DFT results

Task: estimate the r2SCAN+rVV10 result for KLa3SnTe3 (P21/m).
Answer: magnetic moment 0.0 μB/atom